DFT results

crystal, symmetry, functional, volume [Å³/atom]
Au3Ta2, Fmmm, HISS, 17.3